Calculated properties

Ga2Ti2O7 [C2/m] by SevenNet-l3i5 (machine-learned potential) → heat of formation -2.4 eV/atom